DFT results

Calculations on gaseous RhOF2 (name: difluorooxorhodium) with r²SCAN-D4//ωB97X-D3(BJ) yield an electronic energy of the quartet relative to the doublet of 0.37 eV.

With HSE06 hybrid DFT, we obtain for an O vacancy holding one H (charge 0; as H on metal; the missing O was bonded to 1 In, 1 Ga and 1 Zn; nearest metals Zn at 1.8 Å, In at 2.4 Å, Ga at 2.8 Å, In at 3.2 Å and Zn at 3.4 Å) in reduced-density amorphous InGaZnO4 (ρ = 5.53 g cm⁻³) (remark: not checked against measurements; a learned potential made the glass; it may ionize in a larger cell) an energy relative to the mean of the two neighbouring charge states (positive if this form is never stable) of 0.57 eV.

With transition-state theory on optB88-vdW//r²SCAN+rVV10, we obtain for the reaction O-H* + Mo(MeCp)(CO)2(NO) → O-Mo(CO)2(NO)* + MeCpH (Mo(MeCp)(CO)2(NO) = dicarbonyl(methylcyclopentadienyl)(nitrosyl)molybdenum) at a full inhibitor layer of acetic acid (bound by AcOH + OH* → C2H3O2* + H2O; 5.4 per nm²) on a-Al2O3 slab with 7.2 surface OH per nm² (1.11 nm² supercell, gas pressure 10 Pa) (remark: not checked against measurements; one patch of a glass that a learned potential made; the reference layer relaxed to a lower form; the slab has a lower form; with estimated vibrations) a log10 of the rate constant of the reaction from the adsorbed state in s⁻¹ (250 °C) of -16.0.

Calculations on non-defect Al-O bond near the interface of a-SiO2 covered by a-Al2O3 (0.6 Å into the amorphous Al2O3 from interface 1, total charge 0, reaction: Al-O + H2 → Al-H + H-O) with r2SCAN meta-GGA (remark: one path at one site in one model; not checked against measurements) yield a forward barrier of 2.02 eV, a reverse barrier of 0.67 eV and a reaction energy (final less initial state) of 1.35 eV.

Calculations on Heusler LiNi2Sn with TASK (remark: not checked against measurements; the lattice has imaginary phonons at 295 K in one or more functionals) yield a ballistic conductance per area (across the (001) plane) of 1.00 ×10¹⁵ S/m², a ballistic conductance per area (across the (110) plane) of 1.02 ×10¹⁵ S/m², a ballistic conductance per area (across the (111) plane) of 1.05 ×10¹⁵ S/m² and a ballistic conductance per area (mean over all planes) of 1.02 ×10¹⁵ S/m².

Calculations on an unsupported 5-cation-layer (111) slab cleaved from ferroelectric o-Hf0.5Zr0.5O2 (Pca21) (pristine surfaces, applied biaxial strain -1.5%, c-axis polarization, Hf and Zr occupying alternate cation planes) with one-shot HSE06 on r²SCAN+rVV10 orbitals and geometries (remark: not checked against measurements; the k-mesh can miss a band edge) yield an electron affinity (from the bulk band edge, polarization's positive face) of 1.24 eV and an electron affinity (from the bulk band edge, polarization's negative face) of 3.40 eV.

With LAK on r²SCAN geometries, we obtain for a Zn atom (bonded to 4 O; 3.92 Å from the defect) at an O vacancy holding two H (charge +2; as one H on metal and a hydroxyl; the missing O was bonded to 4 In; nearest metals In at 2.1 Å, In at 2.3 Å, In at 2.6 Å, In at 2.6 Å and In at 3.3 Å) in a-InGaZnO (In:Ga:Zn = 4:2:3) (remark: such values missed their lab check; a learned potential made the glass) a quadrupole coupling C_Q of ⁶⁷Zn of 17.2 MHz.

Calculations on gas-phase elimination of an atomic iodine anion from AlI2⁻ to leave AlI with ωB97M-V//ωB97X-D3(BJ) (remark: not checked against measurements) yield a dissociation energy at 0 K of 1.28 eV.

With r²SCAN+rVV10, we obtain for hexagonal wurtzite Al0.67Sc0.33N with a cation-site Ca fraction of 2.08% and an anion-site O fraction of 2.08% (zero pressure, one Al31Sc16CaN47O SQS) a static permittivity perpendicular to c (at fixed strain) of 9.48 and a static permittivity along c (at fixed strain) of 13.32.

Calculations on atomic H adsorbed on TiN(111), with a full layer of O in the places of the next N, and H on one O in three (adsorbate density 1.08 nm^-2) with rev-vdW-DF2 (remark: not checked against measurements; an idealized termination; at best metastable, as a reacted form is lower in r2SCAN+rVV10) yield an adsorption energy (negative if bound) of -1.94 eV and an adsorption energy (against half a free H2 molecule) of 0.49 eV.

Calculations on the gas-phase dissociative electron attachment e⁻ + HNEt2 → NEt2⁻ + H (parent molecule: diethylamine) with B2GP-PLYP-D3(BJ)//ωB97X-D3(BJ) (remark: not checked against measurements) yield a thermochemical threshold energy at 0 K of 3.21 eV.

Calculations on a Ga atom (bonded to 4 O; 3.58 Å from the defect) at an O vacancy holding one H (charge +1; as H on metal; the missing O was bonded to 1 In and 2 Ga; nearest metals Ga at 1.7 Å, In at 2.2 Å, Ga at 2.8 Å, In at 3.4 Å and Ga at 3.6 Å) in amorphous In-Ga-O with In:Ga = 1:1 with HSE06 on r²SCAN geometries (remark: such values missed their lab check; a learned potential made the glass; includes a lasting rearrangement of the glass) yield a quadrupole coupling C_Q of ⁷¹Ga of -14.5 MHz.

With binary-encounter-Bethe (BEB) theory on Hartree-Fock orbitals with an ωB97M-V threshold, we obtain for gaseous Co(NH2)(chd) (name: amido(1,3-cyclohexadiene)cobalt) (remark: not checked against measurements; its ionization threshold is unsure; Hartree-Fock's electronic state may differ from DFT's; a ground state's spin is unsure) a total electron-impact ionization cross section at 50 eV of 17.4 Å², a total electron-impact ionization cross section at 70 eV of 18.7 Å², a total electron-impact ionization cross section at 100 eV of 18.6 Å², a total electron-impact ionization cross section at 200 eV of 15.3 Å², a total electron-impact ionization cross section at 500 eV of 9.35 Å² and a total electron-impact ionization cross section at 1000 eV of 5.78 Å².

Calculations on an In atom (bonded to 6 O at 2.07 to 2.56 Å) in amorphous In-Zn oxide (In:Zn = 2:1) (defect-free, quenched sample 2) with HSE06 on r²SCAN geometries (remark: such values missed their lab check, which had only other elements; a learned potential made the glass) yield a quadrupole coupling C_Q of ¹¹⁵In of 292 MHz.

With r2SCAN meta-GGA, we obtain for Tc on Hf's site in baddeleyite-type HfO2 (net spin 0 μB at charge -3 and 1 μB at charge -4, in a metastable form at charge -3) (remark: one charge is never the lowest (negative U); a lower electronic state was found; the host also self-traps holes; such energies were too low in their lab check) a vertical emission energy if radiative (hole capture at charge -4) of 2.16 eV and a vertical photoionization energy (hole release from charge -3) of 4.10 eV.

With r²SCAN+rVV10, we obtain for Al0.67Sc0.33N (wurtzite), La content 16.7% of cation sites ((0001)-oriented film at +2% biaxial strain, single Al24Sc16La8N48 special quasirandom structure) a mean Born effective charge of Al (perpendicular to c) of 2.69 e, a mean Born effective charge of Al (along c) of 2.72 e, a mean Born effective charge of Sc (perpendicular to c) of 3.05 e, a mean Born effective charge of Sc (along c) of 3.44 e, a mean Born effective charge of La (perpendicular to c) of 3.88 e and a mean Born effective charge of La (along c) of 3.88 e.

Calculations on free-standing 2H-MoTe2 monolayer with Ru at the Mo site with r²SCAN+rVV10 + spin-orbit coupling (remark: such values missed their lab check) yield a transition level above valence band (+2/+1) of -0.42 eV, a transition level below conduction band (+2/+1) of 1.45 eV, a transition level relative to the vacuum level (+2/+1) of -5.36 eV, a transition level above valence band (+1/0) of 0.26 eV, a transition level below conduction band (+1/0) of 0.78 eV and a transition level relative to the vacuum level (+1/0) of -4.68 eV.

With r²SCAN molecular dynamics, we obtain for one impact of a neutral 50 eV Ar atom on clean Si(100) (p(2×2), buckled dimers) (incident along the normal, on a line that passes 1.79 Å from Si at the top and 0.84 Å from Si 1.4 Å below the top, slab at 0 K, at the moment of the greatest force on the projectile) (remark: one trajectory, not a mean) a force on the projectile of 40.7 eV/Å, a distance from the projectile to the nearest Si atom of 1.51 Å, a depth of the projectile (below the host's highest atom, negative above it) of 0.54 Å and a kinetic energy of the projectile of 28.01 eV.

With optB88-vdW//r²SCAN+rVV10, we obtain for the reaction Hf(OtBu)4 → Hf(OtBu)3* + OtBu* (Hf(OtBu)4 = tetrakis(tert-butoxo)hafnium) at a full inhibitor layer of acetylacetone (enol) (bound by Hacac → C5H7O2* + ½ H2; 2.5 per nm²), less one molecule per cell, on Ru(0001) (clean surface) (1.57 nm² supercell) (remark: not checked against measurements; from a constrained structure, not a true saddle) a transition-state energy (relative to the separated reactants) of -0.04 eV, an activation barrier (from the adsorbed state) of 1.49 eV and a shift of the transition-state energy by the inhibitor (inhibited less uninhibited surface, each at its best site) of 1.89 eV.

With r2SCAN meta-GGA, we obtain for a regular Ga-O bond near the interface of amorphous HfO2 on amorphous InGa3Zn2O8 (2.2 Å into the amorphous InGa3Zn2O8 from interface 1, total charge 0, reaction: Ga-O + NH3 → Ga-NH2 + H-O) (remark: one path at one site in one model; the products have a lower arrangement; not checked against measurements) an energy of the final state relative to the neutral site alone and NH3 in the gas of 1.32 eV.

Calculations on a Mg-on-Al substitution (Mg_Al) in rhombohedral LAO [R-3c, no. 167] (charge -1, atom: O with 1 Al at 1.84 Å, 1 Mg at 2.00 Å and 4 La at 2.46 to 2.88 Å, 2.0 Å from the defect) with HSE06 ΔSCF on r²SCAN geometries (remark: such values missed their lab check) yield a core-level O 1s binding-energy shift (relative to the perfect crystal) of -0.52 eV.

Calculations on a neutral Be atom interacting with a neutral Ge atom in vacuum (most stable electronic state found, E = 0 for the dissociated atoms) with scalar-relativistic MP2 (remark: not checked against measurements) yield an interaction energy (0.35 Å apart) of 736.8 eV, an interaction energy (0.4 Å apart) of 537.6 eV, an interaction energy (0.45 Å apart) of 399.2 eV, an interaction energy (0.5 Å apart) of 297.7 eV, an interaction energy (0.6 Å apart) of 168.1 eV and an interaction energy (0.7 Å apart) of 99.28 eV.

Calculations on SiClN(CH3)2 adsorbed on Si-terminated ZrSi2(021) (axes c < a < b) with rev-vdW-DF2 (remark: this method missed its lab check) yield a formation energy (against CH4(g), NH3(g), SiH4(g), HCl(g) and H2(g)) of -0.45 eV.

With DD-r²SCAN, we obtain for an O–F defect pair (O_C–F_i) in 4H-silicon carbide [P6_3mc, no. 186] (lowest formation energy configuration for each q) (remark: not checked against measurements) a lowest principal value of the elastic dipole (positive if it expands the crystal) (charge 0) of 6.9 eV, a middle principal value of the elastic dipole (positive if it expands the crystal) (charge 0) of 16.4 eV and a highest principal value of the elastic dipole (positive if it expands the crystal) (charge 0) of 24.9 eV.